First-principles data

an adlayer of OH on Hf/N-terminated HfN(100), 1.03 nm² cell by rev-vdW-DF2 (remark: not checked against measurements; the surface itself rearranges; lies above a mixture of thinner and denser layers in rev-vdW-DF2; the program warned about an electronic state) -> mean formation energy per adsorbate (10.7 per nm², against H2O(g) and H2(g)) -1.73 eV
gas-phase reaction Zn(CH2SiMe3)Cl → ZnCl + CH2SiMe3 by PBE0-D3(BJ) (remark: the same calculation in ωB97M-V missed its lab check) -> bond dissociation enthalpy at 298 K 305.4 kJ/mol, reaction entropy at 298 K and 1 bar 179 J/(mol K)